Crystal & Case & Functional & Remark & log10 γ (reaction probability per gas-phase collision with the surface, no blocking by the layer, 300 °C) \\
\hline
HCOOH* → COOH* + H* on Mo(321) already carrying 2.7 × 10¹⁴ CH$_2$CHCH$_2$/cm² & cell cross-section 1.11 nm^2 & harmonic transition-state theory on RPBE//rev-vdW-DF2 & the barrier may be too high, as the path starts above the reactants' lowest state; any barrier to entering the layer is left out & -4.5 \\